Calculated properties

| crystal | space group | functional | remark | result |
|---|---|---|---|---|
| NaCaTeI | R3m | WC | - | energy of formation -1.5 eV/atom |
| Cd₃Zn₃S₂Se₄ | P3m1 | PET-OMat-S (machine-learned potential) | without LO-TO splitting | top optical phonon 285 cm-1 |